| Formula | Space group | Functional | Remark | Highest zone-center phonon frequency [cm⁻¹] |
|---|---|---|---|---|
| B5N4P | Imm2 | PET-MAD-S 1.6 (machine-learned potential) | without LO-TO splitting | 1127 |
| Sc3Pd4Zn2 | C2/m | PET-OMat-S (machine-learned potential) | without LO-TO splitting | 233 |
| Sc3GaAl3N7 | R3m | PET-MAD-S 1.6 (machine-learned potential) | without LO-TO splitting | 778 |
| Ti3AlN2 | P63/mmc | HSEsol | without LO-TO splitting | 599 |
| CaLaAg | I4mm | GGA-PBEsol | without LO-TO splitting | 155 |
| CrFe5Al2 | I4/mmm | PET-OMat-S (machine-learned potential) | without LO-TO splitting | 383 |
| VCrIr10 | Imm2 | PET-OMat-S (machine-learned potential) | without LO-TO splitting | 254 |
| Pb2HgSe2Te | Cm | GGA-PBEsol | without LO-TO splitting | 154 |